{"compound": "orthorhombic LaCrS3", "space_group": "Pnma, no. 62", "method": "DFT-r2SCAN", "net spin moment [μ_B/atom]": 0.00}
{"compound": "hexagonal Mn4Co3Ge", "space_group": "P-6m2, no. 187", "method": "DFT-r2SCAN", "net spin moment [μ_B/atom]": 1.41}
{"compound": "tetragonal AuSiNS", "space_group": "P4/nnc, no. 126", "method": "r2SCAN+rVV10", "net spin moment [μ_B/atom]": 0.00}
{"compound": "tetragonal Ni2Pd2Au", "space_group": "I4/mmm, no. 139", "method": "DFT-r2SCAN", "net spin moment [μ_B/atom]": 0.40}
{"compound": "monoclinic Cu3Nb2N3S", "space_group": "P21, no. 4", "method": "r2SCAN+rVV10", "net spin moment [μ_B/atom]": 0.00}
{"compound": "triclinic GaCl2F", "space_group": "P-1, no. 2", "method": "r2SCAN+rVV10", "net spin moment [μ_B/atom]": 0.00}
{"compound": "orthorhombic LaFe3O6", "space_group": "Iba2, no. 45", "method": "DFT-r2SCAN", "net spin moment [μ_B/atom]": 0.00}
{"compound": "monoclinic BiGaTiS5", "space_group": "P21/m, no. 11", "method": "r2SCAN+rVV10", "net spin moment [μ_B/atom]": 0.00}
{"compound": "hexagonal Cu3CdSbS5", "space_group": "P63/mmc, no. 194", "method": "r2SCAN+rVV10", "net spin moment [μ_B/atom]": 0.00}
{"compound": "tetragonal AuTaSbS5", "space_group": "P4/nmm, no. 129", "method": "r2SCAN+rVV10", "net spin moment [μ_B/atom]": 0.00}
{"compound": "rhombohedral Hf3Au8In13", "space_group": "R3m, no. 160", "method": "DFT-r2SCAN", "net spin moment [μ_B/atom]": 0.00}
{"compound": "tetragonal Na3(ClO4)(O2)", "space_group": "P-42m, no. 111", "method": "DFT-r2SCAN", "net spin moment [μ_B/atom]": 0.00}
{"compound": "monoclinic Mn5Hg", "space_group": "C2/m, no. 12", "method": "DFT-r2SCAN", "net spin moment [μ_B/atom]": 0.00}
{"compound": "orthorhombic Pb3CdZn2O6(OH)6", "space_group": "Pnc2, no. 30", "method": "r2SCAN+rVV10", "net spin moment [μ_B/atom]": 0.00}
{"compound": "Y3AlN4", "space_group": "I4/mmm", "method": "DFT-r2SCAN", "net spin moment [μ_B/atom]": 0.00}
{"compound": "gamma-copper iodide", "space_group": "F-43m, no. 216", "method": "DFT-r2SCAN", "net spin moment [μ_B/atom]": 0.00}
{"compound": "tetragonal Mn5Si3N8", "space_group": "P-4, no. 81", "method": "DFT-r2SCAN", "net spin moment [μ_B/atom]": 0.19}
{"compound": "trigonal CrSeI", "space_group": "P-3m1, no. 164", "method": "r2SCAN+rVV10", "remark": "the magnetic order is undecided", "net spin moment [μ_B/atom]": 1.00}
{"compound": "cubic PdTl", "space_group": "P213, no. 198", "method": "DFT-r2SCAN", "net spin moment [μ_B/atom]": 0.00}
{"compound": "triclinic CoAu2Te5", "space_group": "P-1, no. 2", "method": "r2SCAN+rVV10", "net spin moment [μ_B/atom]": 0.00}
{"compound": "monoclinic MgMoO3", "space_group": "Cc, no. 9", "method": "r2SCAN+U", "net spin moment [μ_B/atom]": 0.00}
{"compound": "monoclinic Ba2SrGe2", "space_group": "P21/c, no. 14", "method": "DFT-r2SCAN", "remark": "the magnetic order is undecided", "net spin moment [μ_B/atom]": 0.04}
{"compound": "trigonal Y2Ge", "space_group": "P-3m1, no. 164", "method": "DFT-r2SCAN", "net spin moment [μ_B/atom]": 0.00}
{"compound": "Nb4Mn6CoSi", "space_group": "P-3m1", "method": "DFT-r2SCAN", "net spin moment [μ_B/atom]": 0.00}